crystal  symmetry  theory  result
CrGeON  Pmc21  r2SCAN and HSE06  elastic tensor component C11 245 GPa; elastic tensor component C12 31.2 GPa; elastic tensor component C13 2.2 GPa; elastic tensor component C22 60.2 GPa; elastic tensor component C23 -1.4 GPa; elastic tensor component C33 84.5 GPa
Ag₂BaSiSe₂S₂  C2, no. 5  r2SCAN+rVV10 and r2SCAN  elastic tensor component C11 75.7 GPa; elastic tensor component C12 37.3 GPa; elastic tensor component C13 40.6 GPa; elastic tensor component C22 58.7 GPa; elastic tensor component C23 42.2 GPa; elastic tensor component C33 79.0 GPa
CdCu₂SiTeSe₃  Cm, no. 8  r²SCAN  elastic tensor component C11 107 GPa; elastic tensor component C12 34.7 GPa; elastic tensor component C13 51.3 GPa; elastic tensor component C22 104 GPa; elastic tensor component C23 53.2 GPa; elastic tensor component C33 78.9 GPa
CrAl₃O₆  Pc, no. 7  r2SCAN+U and HSE06  elastic tensor component C44 162 GPa; elastic tensor component C55 164 GPa; elastic tensor component C66 138 GPa; elastic tensor component C15 5.9 GPa; elastic tensor component C25 6.4 GPa; elastic tensor component C35 8.7 GPa